Simulation summary

| compound | case | method | remark | bond length O-Hf [Å] | bond length O-C (to the adsorbate) [Å] | hydrogen-bond length from H to its acceptor (accepted from O) [Å] |
|---|---|---|---|---|---|---|
| amorphous HfO2 with a surface OH density of 6.7 nm⁻² | surface O atom (bonded to Hf, and to C of the adsorbate; accepting an H bond from O; 1.7 Å below the adsorbate-free surface's top heavy atom) beside intact adsorbed CF3COOH, adsorbed at a surface density of 0.84 × 10¹⁴ per cm² | r2SCAN+rVV10 | one small patch, and a learned potential made the glass; at best metastable, as a reacted form is lower; a bond of the surface opens | 2.11 | 1.37 | 1.61 |